First-principles data

PBEsol predicts that the (001) face of IrNiCa (Imma, orthorhombic) (no spin) has a surface energy σ of 1.58 J m-2.
r2SCAN+U gives the (311) face of Sc₂MnO₄ (Fd3̄m, cubic) a surface energy σ of 1.52 J m-2.
r2SCAN gives the (100) face of cubic TaKO₃ a surface energy σ of 0.91 J m-2.
r2SCAN gives the (001) face of SnPbCo₂W₂Ta₂ (Pmma, orthorhombic) a surface energy σ of 0.12 J m-2.
r2SCAN predicts that the (0001) face of Zn₈Au₇Ag₁₂Rh (R3m, rhombohedral) has a surface energy σ of 0.87 J m-2.
r2SCAN gives the (311̄) face of Zr₃Sr₂O₈ (C2/m, monoclinic) a surface energy σ of 0.84 J m-2.
r2SCAN+U gives the (100) face of VAl₃O₆ (P2/c, monoclinic) a surface energy σ of 1.87 J m-2.
r2SCAN predicts that the (111) face of RhLaGe₃ (Pm3̄n, cubic) has a surface energy σ of 0.93 J m-2.
r2SCAN+rVV10 predicts that the (221̄) face of Pb₂Te₃ (C2/c, monoclinic) has a surface energy σ of 0.34 J m-2.
r2SCAN gives the (103) face of Y₂NaS₃ (Immm, orthorhombic) a surface energy σ of 0.60 J m-2.
r2SCAN predicts that the (101̄1) face of VSeS (R3m, rhombohedral) has a surface energy σ of 0.33 J m-2.
r2SCAN+rVV10 predicts that the (0001) surface of Sc7Sn2N6 (P63/mmc) has a surface energy σ of 0.87 J m-2.
r2SCAN+rVV10 gives the (0001) face of CaSrN (P3m1, trigonal) a surface energy σ of 0.50 J m-2.
r2SCAN predicts that the (105) face of Co₃Fe₂ (I4/mmm, tetragonal) has a surface energy σ of 2.67 J m-2.
r2SCAN gives the (0001) surface of Al2GeSe (R-3m) a surface energy σ of 0.03 J m-2.
r2SCAN+D4 predicts that the (001) surface of LaGeSe4 (P21/m) has a surface energy σ of 0.16 J m-2.
r2SCAN predicts that the (031) surface of LiB6C (Amm2) (remark: may be polar) has a surface energy σ of 2.69 J m-2.
r2SCAN+rVV10 predicts that the (110) face of InNaTe₂ (I4/mcm, tetragonal) (remark: may be polar) has a surface energy σ of 0.67 J m-2.
r2SCAN+rVV10 gives the (101̄3) face of GeSi₃C₄ (P6₃mc, hexagonal) (remark: may be polar) a surface energy σ of 3.50 J m-2.
r2SCAN gives the (101̄0) face of Ga₂Sc₂ZnO₇ (P6₃mc, hexagonal) (remark: may be polar) a surface energy σ of 1.59 J m-2.
r2SCAN+rVV10 gives the (106̄) face of ZnCd₆Sb₂Te₄ (C2, monoclinic) a surface energy σ of 0.40 J m-2.
r2SCAN gives the (001) surface of La2Ti2Si2O11 (P21/c) a surface energy σ of 1.05 J m-2.
r2SCAN gives the (101̄9) face of Nb₉B₂N₈ (P6̄m2, hexagonal) a surface energy σ of 2.79 J m-2.
r2SCAN predicts that the (110) surface of Hf3TiO2N4 (Ibca) has a surface energy σ of 1.60 J m-2.
r2SCAN+rVV10 predicts that the (110) face of GaLaN (Cmcm, orthorhombic) (remark: perhaps lowered by a distortion) has a surface energy σ of 1.17 J m-2.
PBEsol predicts that the (331) face of InIrRuHf (F4̄3m, cubic) has a surface energy σ of 2.42 J m-2.
r2SCAN gives the (201) surface of Ti3GeO8 (P-4m2) a surface energy σ of 0.93 J m-2.
r2SCAN+rVV10 gives the (0001) face of Y₃CsTe₄ (R3m, rhombohedral) a surface energy σ of 0.45 J m-2.
r2SCAN+rVV10 gives the (001) face of MnW₄N₇₀O (P1, triclinic) (remark: perhaps lowered by a distortion) a surface energy σ of 0.22 J m-2.
r2SCAN gives the (105) face of Co₂Fe₃B₃ (I4̄2m, tetragonal) a surface energy σ of 2.58 J m-2.
r2SCAN gives the (101̄0) face of Bi₆Au₁₁ReSb₁₂Te₆ (P3̄, trigonal) a surface energy σ of 0.48 J m-2.
r2SCAN gives the (100) surface of BaRhPdInPb (P4/nmm) a surface energy σ of 0.78 J m-2.